First-principles data

Ca2Zr3O8 in C2/m, (100) surface, 10.5 Å film by DFT (PBEsol) -> E_surf 0.8 J/m^2
Fe2CoNi3 in P-3m1, (11-20) surface, 7.4 Å film by MACE-MPA-0 (machine-learned potential) -> E_surf 2.5 J/m^2
Hf2N2Se (11-20) surface in P6_3/mmc, #194, slab thickness = 5.4 Å by DFT (PBEsol) -> E_surf 1.5 J/m^2
Cd3Zn3S4Se2 (1 0 0) surface in C2, #5, slab thickness = 18.1 Å by r²SCAN+SOC (remark: doubtful: it includes the strain energy of another functional's geometry) -> E_surf 0.4 J/m^2
PdZn3 in Pm-3m, (111) surface, 6.6 Å film by WC (remark: doubtful: it includes the strain energy of another functional's geometry) -> E_surf 1.1 J/m^2
Cu2P in Fm-3m, (111) surface, 6.2 Å film by TM (remark: doubtful: it includes the strain energy of another functional's geometry) -> E_surf 1.0 J/m^2
Ta2Ge (1 0 1) surface in I4/mcm, #140, slab thickness = 8.0 Å by HISS (remark: doubtful: it includes the strain energy of another functional's geometry) -> E_surf 2.4 J/m^2
ordered Hf0.5Zr0.25Ti0.25N (11-20) surface in P3m1, #156, slab thickness = 4.6 Å by PET-OMAD-S (machine-learned potential) -> E_surf 2.6 J/m^2
ZnIn4P4S (11-20) surface in R3m, #160, slab thickness = 8.2 Å by WC (remark: doubtful: it includes the strain energy of another functional's geometry) -> E_surf 0.6 J/m^2
ordered In0.2Ga0.2Al0.6Sb (0 1 0) surface in Imm2, #44, slab thickness = 4.4 Å by DFT-LDA (remark: doubtful: it includes the strain energy of another functional's geometry) -> E_surf 0.6 J/m^2
TiRu3RhAl3 in P4mm, (110) surface, 6.4 Å film by hybrid DFT (HSE06) (remark: doubtful: it includes the strain energy of another functional's geometry) -> E_surf 2.6 J/m^2
Y6RuRh5 in Cmmm, (010) surface, 21.5 Å film by DFT (r2SCAN) -> E_surf 1.5 J/m^2
CoNi2Zn (1 1 0) surface in P4/mmm, #123, slab thickness = 3.6 Å by DFT (PBEsol) -> E_surf 2.2 J/m^2
Mg2ZnS2Se (1 1 0) surface in Cmc2_1, #36, slab thickness = 6.0 Å by hybrid DFT (HSE06) -> E_surf 0.5 J/m^2
V4CrMn (1 1 0) surface in P4/mmm, #123, slab thickness = 8.1 Å by DFT-LDA (remark: doubtful: it includes the strain energy of another functional's geometry) -> E_surf 3.4 J/m^2
hcp gold (11-20) surface in P6_3/mmc, #194, slab thickness = 4.3 Å by DFT (PBEsol) -> E_surf 1.2 J/m^2; vs experiment: Au (fcc, Fm-3m): mean surface energy 1.4 J/m² (solid surface tension)
SrAuP (1 0 0) surface in I4_1md, #109, slab thickness = 8.5 Å by r²SCAN+D3(BJ) -> E_surf 1.2 J/m^2
CaYAgS3 (0 0 1) surface in P2_1/m, #11, slab thickness = 8.8 Å by PET-MAD-S 1.6 (machine-learned potential) -> E_surf 0.5 J/m^2
Nb5Ni (1 0 0) surface in Cmmm, #65, slab thickness = 9.1 Å by DFT (PBEsol) -> E_surf 2.3 J/m^2
Nb2In5 (1 0 0) surface in P4/mbm, #127, slab thickness = 15.0 Å by r²SCAN+D3(BJ) -> E_surf 1.7 J/m^2
CdHg2Te3 in F222, (110) surface, 7.5 Å film by DFT-LDA (remark: doubtful: it includes the strain energy of another functional's geometry) -> E_surf 0.3 J/m^2
Hf5NbIn2 in I4/mmm, (100) surface, 10.8 Å film by hybrid DFT (HSE06) (remark: doubtful: it includes the strain energy of another functional's geometry) -> E_surf 1.7 J/m^2
SrZn2InGa (1 0 0) surface in I4mm, #107, slab thickness = 6.6 Å by HSE12s (remark: doubtful: it includes the strain energy of another functional's geometry) -> E_surf 0.9 J/m^2
InAl4P4As in R3m, (11-20) surface, 4.0 Å film by DFT (PBEsol) -> E_surf 0.7 J/m^2
Ag4Al7 (0 0 1) surface in C2/m, #12, slab thickness = 13.1 Å by HSE12s (remark: doubtful: it includes the strain energy of another functional's geometry) -> E_surf 1.0 J/m^2
Ti5Ru3 (1 1 0) surface in P4/mmm, #123, slab thickness = 6.5 Å by hybrid DFT (HSE06) (remark: doubtful: it includes the strain energy of another functional's geometry) -> E_surf 2.5 J/m^2
CrIr5 (1 1 0) surface in P4/mmm, #123, slab thickness = 3.8 Å by HISS (remark: doubtful: it includes the strain energy of another functional's geometry) -> E_surf 3.5 J/m^2
YHOSe (0 1 0) surface in P2_1/m, #11, slab thickness = 17.8 Å by DFT (r2SCAN) -> E_surf 0.7 J/m^2
AgSnCrSe3 (1 1 0) surface in Cmcm, #63, slab thickness = 10.8 Å by PET-OMat-S (machine-learned potential) -> E_surf 0.4 J/m^2
TaNiSi (10-10) surface in P-62m, #189, slab thickness = 15.9 Å by DFT (PBEsol) -> E_surf 3.0 J/m^2
Zn4O3S (1 0 0) surface in I-42m, #121, slab thickness = 11.9 Å by DFT (PBEsol) -> E_surf 1.6 J/m^2
Ag2In3 (1 0 0) surface in C2/m, #12, slab thickness = 13.5 Å by r²SCAN+rVV10 (remark: doubtful: it includes the strain energy of another functional's geometry) -> E_surf 0.6 J/m^2